Calculated properties

crystal & space group & case & theory & remark & result & measured \\
\hline
Pt3Ba2 & Cmce & - & r²SCAN & - & G-modulus 26 GPa; Young's modulus E 70 GPa & - \\
hexagonal barium titanate & - & - & r²SCAN & with most of the surface rearranged & elongation of the equilibrium morphology 1; degree of flatness of the equilibrium particle shape 1.06; mean specific surface energy of the Wulff polyhedron 1.06 J/m^2; 5 nm particle formation energy -3.282 eV/atom & - \\
Rb2Se2O5 (rubidium pyroselenite) & P1 & - & HSE06 & - & theoretical direct band gap 4.97 eV; theoretical E_gap with SO coupling 4.87 eV & - \\
Ir7Ti(110) slab & Fm-3m & - & r²SCAN & - & specific surface energy 3.03 J/m^2 & - \\
Ca2Sr2As2O(001) slab & I4/mmm & - & r2SCAN+rVV10 & - & ionization potential 3.02 eV & - \\
GaMg2SbN4 & Pmn21 & - & HSE06 with spin-orbit coupling where it matters, at 300 K & - & HSE06 density-of-states hole mass mdh 3.27 mₑ & - \\
AlCdSbS & R3m & - & DD-r2SCANH with spin-orbit coupling & - & theoretical energy gap 1.09 eV & - \\
Ca8Ge7AsO24 & P-1 & - & r2SCANh & - & theoretical energy gap 0.00 eV & - \\
CsMo6Se7 & R-3 & - & r²SCAN & - & density 6.09 g cm⁻³; formation energy ΔEcp relative to the most competing phases 8 meV atom⁻¹; E_coh 4.48 eV/atom; density of states at the Fermi level 0.38 per eV per atom & density 6.33 g/cm³ (X-ray density from lattice parameters) \\
Ir2InO6 & P21/m & - & r²SCAN & - & volume 11.5 A^3/atom & - \\
Y4AlN3 & P63/mmc & face: (0 0 1) & a learned potential, on slabs that it relaxed and DFT didn't & - & ⟨γ⟩_Wulff (MLIP-relaxed slabs, not DFT-relaxed) 1.68 J/m^2; surface area share of the dominant form in the equilibrium morphology (slabs relaxed by ML potential, not DFT) 24 %; equilibrium crystal shape (ECS) flatness (slabs relaxed by ML potential, not DFT) 1; equilibrium morphology elongation (slabs optimised with an ML potential, not with DFT) 1.07; Wulff shape sphericity (MLIP-relaxed slabs, no DFT relaxation) 0.97; relative area of the {001} form in the equilibrium morphology (slabs optimised with a machine-learning force field, not by DFT) 10 % & - \\
Ga5Ti2 & P4/mbm & - & r²SCAN & - & B0 104 GPa & - \\